First-principles data

Sr2HfSnO6 (C2/m) by SevenNet-0+D3(BJ) (machine-learned potential) -> atomic volume 13.6 Å3/atom